Computed values

the reaction Mo((CH3)3CN)(N(CH3)2)2* → Mo(N(CH3)2)2* + (CH3)3CN* on Si-terminated Mo3Si(110) was studied in r2SCAN+rVV10//rev-vdW-DF2 (remark: the same calculation in rev-vdW-DF2 missed its lab check), where its reaction barrier measured from the adsorbed reactant equals 0.80 eV.

the dissociation of adsorbed Al(CH<sub>3</sub>)I<sub>2</sub> into adsorbed AlI<sub>2</sub> and CH<sub>3</sub> on the Al-terminated Al<sub>3</sub>Ta(110) surface was studied in r2SCAN+rVV10//rev-vdW-DF2 (remark: the same calculation in rev-vdW-DF2 missed its lab check; the saddle has no imaginary mode on a rigid slab), where its reaction barrier measured from the adsorbed reactant equals 0.67 eV and its apparent activation energy relative to the gas-phase reactant equals -1.64 eV.

CHCC* dissociation to CCC* + H* at the (111) surface of molybdenum was studied in optB88-vdW//rev-vdW-DF2 (remark: the same calculation in rev-vdW-DF2 missed its lab check), where its reaction barrier measured from the adsorbed reactant equals 1.30 eV.

Ru(OH)* dissociation to RuO* + H* at the (0001) surface of ruthenium was studied in r2SCAN+rVV10//rev-vdW-DF2 (remark: the same calculation in rev-vdW-DF2 missed its lab check), where its reaction barrier measured from the adsorbed reactant equals 1.30 eV.

Within rev-vdW-DF2, the elementary step Pt(CH<sub>3</sub>)<sub>2</sub>* → Pt(CH<sub>2</sub>)(CH<sub>3</sub>)* + H* on the Si-terminated (011) surface of PtSi (axes b < a < c) (remark: this method missed its lab check; a pose with a barely broken bond is lower) is found to have a reaction barrier measured from the adsorbed reactant of 1.53 eV.

CHC(CF<sub>3</sub>)O* dissociation to CC(CF<sub>3</sub>)O* + H* at the (111) surface of rhodium was studied in rev-vdW-DF2 (remark: this method missed its lab check), where its reaction barrier measured from the adsorbed reactant equals 0.52 eV.

Within optB88-vdW//rev-vdW-DF2, the elementary step CHC* → CH* + C* on CoAl(110) with mixed Al/Co termination (remark: the same calculation in rev-vdW-DF2 missed its lab check) is found to have a reaction barrier measured from the adsorbed reactant of 1.55 eV.

Within r2SCAN+rVV10//rev-vdW-DF2, SiHBr<sub>3</sub>(ads) → SiBr<sub>3</sub>(ads) + H(ads) on hexagonal MoSi<sub>2</sub>(10-11) (Si termination) (remark: the same calculation in rev-vdW-DF2 missed its lab check; DFT didn't follow the whole path) is found to have a reaction barrier measured from the adsorbed reactant of 0.29 eV and an apparent activation energy relative to the gas-phase reactant of -0.24 eV.

the reaction SiIN(CH3)2* → SiN(CH3)2* + I* on Si-terminated ZrSi2(021) (axes c < a < b) was studied in optB88-vdW//rev-vdW-DF2 (remark: the same calculation in rev-vdW-DF2 missed its lab check), where its reaction barrier measured from the adsorbed reactant equals 0.19 eV.

the reaction Al(N(CH3)2)2I* → Al(N(CH3)2)I* + N(CH3)2* on Al/Sc-terminated Al3Sc(111) was studied in RPBE//rev-vdW-DF2, where its reaction barrier measured from the adsorbed reactant equals 0.72 eV and its apparent activation energy relative to the gas-phase reactant equals 0.14 eV.

Within r2SCAN+rVV10//rev-vdW-DF2, SiCl<sub>2</sub>N(C(CH<sub>3</sub>)(NCH(CH<sub>3</sub>)<sub>2</sub>))(CH(CH<sub>3</sub>)<sub>2</sub>)* dissociation to SiCl<sub>2</sub>* + iPr-MeAMD* over the nickel-terminated (100) facet of δ-Ni<sub>2</sub>Si (lattice constants b < a < c) (iPr-amd: N,N'-diisopropylacetamidinate) (remark: the same calculation in rev-vdW-DF2 missed its lab check) is found to have a reaction barrier measured from the adsorbed reactant of 0.49 eV.

Within rev-vdW-DF2, SiCl<sub>2</sub>F<sub>2</sub>* → SiCl<sub>2</sub>F* + F* on the Si-terminated Mo<sub>5</sub>Si<sub>3</sub>(110) surface (remark: this method missed its lab check) is found to have a reaction barrier measured from the adsorbed reactant of 0.97 eV and an apparent activation energy relative to the gas-phase reactant of 0.63 eV.

Within RPBE//rev-vdW-DF2, the reaction WI2* → WI* + I* on Si-terminated tetragonal WSi2(112) is found to have a reaction barrier measured from the adsorbed reactant of 0.23 eV.

Al(N(CH<sub>3</sub>)<sub>2</sub>)(acac)* decomposition to Al(N(CH<sub>3</sub>)<sub>2</sub>)* + acac* over IrAl(110) (Al/Ir-terminated) (acac: acetylacetonate) was studied in r2SCAN+rVV10//rev-vdW-DF2 (remark: the same calculation in rev-vdW-DF2 missed its lab check; the saddle has no imaginary mode on a rigid slab; the surface itself rearranges; a much lower path may exist; DFT didn't follow the whole path), where its reaction barrier measured from the adsorbed reactant equals 1.77 eV.

Within optB88-vdW//rev-vdW-DF2, the reaction SiI3N(C(CH3)(NCH3))(CH3)* → SiI2N(C(CH3)(NCH3))(CH3)* + I* on Co/Si-terminated CoSi(100) (remark: the same calculation in rev-vdW-DF2 missed its lab check; a lower, chelated state may have been missed; the saddle is mainly another motion than the bond's breaking; the top lies below the separated reactants or products) is found to have a reaction barrier measured from the adsorbed reactant of -0.01 eV.

Within r2SCAN+rVV10//rev-vdW-DF2, the reaction SiI3N(C(CH3)(NCH(CH3)2))(CH(CH3)2)* → iPr-amd* + SiI3* on Si-terminated CoSi2(111) (iPr-amd: N,N'-diisopropylacetamidinate) (remark: the same calculation in rev-vdW-DF2 missed its lab check; a lower, chelated state may have been missed) is found to have a reaction barrier measured from the adsorbed reactant of 2.26 eV.

the TaNBr<sub>3</sub>(a) → TaBr<sub>3</sub>(a) + N(a) step on an ε-TaN(10-11) slab terminated by N was studied in optB88-vdW//rev-vdW-DF2 (remark: the same calculation in rev-vdW-DF2 missed its lab check; the saddle has no imaginary mode on a rigid slab; the barrier may be too low, as DFT didn't follow the whole path), where its reaction barrier measured from the adsorbed reactant equals 1.71 eV.

the reaction CH3C* → CH3* + C* on Sc/Si-terminated ScSi(010) (axes c < a < b) was studied in RPBE//rev-vdW-DF2, where its reaction barrier measured from the adsorbed reactant equals 1.46 eV.

the fragmentation of surface-bound MoO(NH)(OH)Cl into surface-bound MoO(OH)Cl and NH on the (001) face of beta-Mo<sub>2</sub>N terminated by molybdenum and nitrogen was studied in optB88-vdW//rev-vdW-DF2 (remark: the same calculation in rev-vdW-DF2 missed its lab check), where its reaction barrier measured from the adsorbed reactant equals 1.40 eV.

Within optB88-vdW//rev-vdW-DF2, the step c-[CH<sub>2</sub>CH<sub>2</sub>CHCHCH](ad) → CpH(ad) + H(ad) on the (211) facet of Ir (remark: the same calculation in rev-vdW-DF2 missed its lab check) is found to have a reaction barrier measured from the adsorbed reactant of 0.24 eV.

Within RPBE//rev-vdW-DF2, the reaction Ir(EtCp)(cod)* → Ir(cod)* + (EtCp)* on Si-terminated IrSi(011) (axes b < a < c) (cod: 1,5-cyclooctadiene) (remark: the barrier may be far too high, as the path may not begin at the reactant's lowest pose; DFT didn't follow the whole path; the reactant is unbound in this method, so this means little) is found to have a reaction barrier measured from the adsorbed reactant of 1.42 eV.

Within optB88-vdW//rev-vdW-DF2, BBB* → B2* + B* on the Al-terminated RuAl(100) surface (remark: the same calculation in rev-vdW-DF2 missed its lab check; the saddle has no imaginary mode on a rigid slab) is found to have a reaction barrier measured from the adsorbed reactant of 1.91 eV.

Within optB88-vdW//rev-vdW-DF2, the reaction CHNHCHC* → CCHNHC* + H* on Ni(111) (remark: the same calculation in rev-vdW-DF2 missed its lab check) is found to have a reaction barrier measured from the adsorbed reactant of 0.55 eV.

HN(CH<sub>3</sub>)<sub>2</sub>(ads) → N(CH<sub>3</sub>)<sub>2</sub>(ads) + H(ads) on NiAl(110) with mixed Al/Ni termination was studied in optB88-vdW//rev-vdW-DF2 (remark: the same calculation in rev-vdW-DF2 missed its lab check), where its reaction barrier measured from the adsorbed reactant equals 1.06 eV and its apparent activation energy relative to the gas-phase reactant equals -0.10 eV.

Within r2SCAN+rVV10//rev-vdW-DF2, the reaction AlH3(N(CH3)3)* → AlH2(N(CH3)3)* + H* on Al-terminated θ-CuAl2(001) precovered with 1.1 dmap per nm² (1.83 nm² cell, dmap: 1-dimethylamino-2-propoxide) (remark: the same calculation in rev-vdW-DF2 missed its lab check on clean surfaces' barriers; the surface itself rearranges) is found to have a reaction barrier measured from the adsorbed reactant of 0.75 eV and an apparent activation energy relative to the gas-phase reactant of -1.02 eV.

the CH<sub>3</sub>NH* → CH<sub>3</sub>* + NH* reaction on aluminum-terminated γ-TiAl(110) was studied in r2SCAN+rVV10//rev-vdW-DF2 (remark: the same calculation in rev-vdW-DF2 missed its lab check; the slab's lower magnetic state isn't used), where its reaction barrier measured from the adsorbed reactant equals 1.81 eV.

CH<sub>3</sub>CH(CH<sub>3</sub>)NC(CH<sub>3</sub>)NC(CH<sub>2</sub>)CH<sub>3</sub>* dissociation to CH<sub>3</sub>CH(CH<sub>3</sub>)NC(CH<sub>3</sub>)NC(CH<sub>2</sub>)CH<sub>2</sub>* + H* at the (111) surface of copper was studied in r2SCAN+rVV10//rev-vdW-DF2 (remark: the same calculation in rev-vdW-DF2 missed its lab check), where its reaction barrier measured from the adsorbed reactant equals 1.03 eV.

Within r2SCAN+rVV10//rev-vdW-DF2, the breakup of surface-bound CH<sub>2</sub> into surface-bound CH and H fragments on (021)-oriented, Si-terminated C49 TiSi<sub>2</sub> (crystal axes chosen so that a < c < b) (remark: the same calculation in rev-vdW-DF2 missed its lab check) is found to have a reaction barrier measured from the adsorbed reactant of 0.84 eV.

the dissociation of adsorbed CH<sub>2</sub>C(C)CCH into adsorbed CH<sub>2</sub>CC and adsorbed CHC on the Ru/Si-terminated (110) surface of CsCl-type RuSi was studied in r2SCAN+rVV10//rev-vdW-DF2 (remark: the same calculation in rev-vdW-DF2 missed its lab check), where its reaction barrier measured from the adsorbed reactant equals 1.31 eV.

the decomposition of adsorbed Al(N(CH<sub>3</sub>)<sub>2</sub>)3F to adsorbed Al(N(CH<sub>3</sub>)<sub>2</sub>)2F and adsorbed N(CH<sub>3</sub>)<sub>2</sub> on RhAl(110) terminated by both Al and Rh was studied in r2SCAN+rVV10//rev-vdW-DF2 (remark: the same calculation in rev-vdW-DF2 missed its lab check; DFT didn't follow the whole path), where its reaction barrier measured from the adsorbed reactant equals 0.53 eV.

Al(CH<sub>3</sub>CH(CH<sub>2</sub>)CH<sub>3</sub>)3Br* → Al(CH<sub>3</sub>CH(CH<sub>2</sub>)CH<sub>3</sub>)3* + Br* on the Al-terminated Al<sub>3</sub>Ti(110) surface was studied in rev-vdW-DF2 (remark: this method missed its lab check), where its reaction barrier measured from the adsorbed reactant equals 0.49 eV.

Within optB88-vdW//rev-vdW-DF2, the reaction TiH(NH2)* → Ti(NH2)* + H* on N/Ti-terminated TiN(100) (remark: the same calculation in rev-vdW-DF2 missed its lab check) is found to have a reaction barrier measured from the adsorbed reactant of 1.70 eV.